DFT results

ordered MnSe0.4S0.6 (space group R3m, #160) was studied in HSE06, where its computed Eg^dir equals 3.14 eV.
tetragonal CsAuCl3 perovskite (space group I4/mmm, #139) was studied in r2SCAN+rVV10, where its shear modulus of elasticity equals 9 GPa and its modulus of elasticity in tension equals 24 GPa.
Ru2Br3Cl12 (space group P-1, #2) was studied in r2SCAN+rVV10, where its volume per atom equals 28 A^3/atom.
CoMnO3 (space group R-3) (double counting: following, kelvin: 600) was studied in PBEsol+DMFT at 600 K, paramagnetic, where its DMFT gap in the paramagnetic phase equals 2.3 eV, its largest dynamically screened local magnetic moment along a single axis in the paramagnetic phase (DMFT) equals 3.0 μ_B and its largest equal-time local moment along one axis in DMFT equals 3.14 μ_B.
Within r2SCAN+rVV10, Ra2CdAs2 (space group Pnma) is found to have a formation enthalpy of -1.0 eV atom⁻¹.
Within PBE, BaCaSi (space group Pnma) is found to have a mass density of 3.44 g cm⁻³, an energy relative to competing phases of -32 meV/atom and an energy of cohesion of 3.22 eV atom⁻¹.
Within HSE06, CsHgCl3 (space group I4/mcm) is found to have a computed Eg^dir of 1.48 eV.
BeCO3 (space group P2_13, #198) was studied in r²SCAN, where its high-frequency dielectric constant ε∞ (r2SCAN) equals 1.86.
Within HSE06, Ca3Mg3Sb4 (space group R3m, #160) is found to have a computed band gap Eg of 0.9 eV.
Ba3Yb2O5Br (space group P4/mmm) was studied in r2SCAN+rVV10, where its volume per atom equals 21 A^3/atom.
Within rev-vdW-DF2, PbLuAgS3 (space group Cmc2_1, #36) is found to have a magnetic moment per atom of 0.0 μB/atom.
Within r2SCAN+U+rVV10, CoSO4 (space group Pnma) is found to have a maximum magnetic moment on an individual atom of 2.60 μ_B, a saturation magnetization of 0.00 T and a magnetic energy difference ΔE = E_other − EFM (lowest-energy other order) of -6 meV per magnetic atom. In the lab, it shows an ordered moment of 3.2 μB (β, powder, for Co, non-collinear antiferromagnetic state, low temperature, neutron diffraction).